{"formula": "IrGe4", "sg": "P3121", "case": "tin incorporated on the iridium sublattice (SnIr), site fraction 1/6", "xc": "r2SCAN+SOC", "remark": "doubtful: it includes the strain energy of another functional's geometry", "substitution energy [eV]": 3.55}
{"formula": "NiAgCu2In2", "sg": "P3m1", "case": "gold incorporated on the silver sublattice (AuAg), site fraction 1/6", "xc": "PBEsol", "substitution energy [eV]": -0.33}
{"formula": "L12 TaCo3", "case": "nickel incorporated on the cobalt sublattice (NiCo), site fraction 1/24", "xc": "PET-OMat-S (machine-learned potential)", "substitution energy [eV]": -0.18}
{"formula": "Ga6Ge5", "sg": "R-3c", "case": "aluminum incorporated on the gallium sublattice (AlGa), site fraction 1/36", "xc": "r2SCAN+SOC", "remark": "doubtful: it includes the strain energy of another functional's geometry", "substitution energy [eV]": -0.04}
{"formula": "NbRh", "sg": "Pmma", "case": "In substituting for Nb (site 1 of 2), 1 in 12", "xc": "PBEsol", "substitution energy [eV]": 0.49}
{"formula": "In4AlN5", "sg": "I-4m2", "case": "O substituting for N (site 3 of 3), 1 in 25", "xc": "SevenNet-0 (machine-learned potential)", "substitution energy [eV]": -2.86}
{"formula": "Hf5S6Se2Te2", "sg": "Cm", "case": "lutetium incorporated on the hafnium sublattice (LuHf) (next to 4 S, 1 Se and 1 Te), site fraction 1/10", "xc": "MACE-MPA-0+D3(BJ) (machine-learned potential)", "substitution energy [eV]": -0.45}
{"formula": "Y4O", "sg": "Pm-3m", "case": "hafnium incorporated on the yttrium sublattice (HfY) (12-fold site), site fraction 1/32", "xc": "PBEsol", "substitution energy [eV]": 0.21}
{"formula": "spinel magnesium orthogermanate", "case": "boron incorporated on the germanium sublattice (BGe), site fraction 1/8", "xc": "MS-B86bl", "remark": "doubtful: it includes the strain energy of another functional's geometry", "substitution energy [eV]": 2.59}
{"formula": "CaAl2O4 (calcium monoaluminate)", "sg": "P21/m", "case": "hydrogen incorporated on the oxygen sublattice (HO) (site 3 of 4), site fraction 1/16", "xc": "OFR2", "remark": "doubtful: it includes the strain energy of another functional's geometry", "substitution energy [eV]": 7.20}
{"formula": "SnMoS2Se2", "sg": "P1", "case": "antimony incorporated on the sulfur sublattice (SbS) (site 1 of 4), site fraction 1/12", "xc": "LDA", "remark": "doubtful: it includes the strain energy of another functional's geometry", "substitution energy [eV]": 0.21}
{"formula": "wurtzite beryllium monoxide", "sg": "P63mc", "case": "phosphorus incorporated on the oxygen sublattice (PO), site fraction 1/36", "xc": "HSE06", "remark": "doubtful: it includes the strain energy of another functional's geometry", "substitution energy [eV]": 11.68}